Calculated properties

compound, space group, functional, volume [Å³ per atom]
AcCu₈In₇O₁₆, "Cmcm, orthorhombic", HSE06, 14
BaPtAl, "P6̄m2, hexagonal", r2SCAN, 28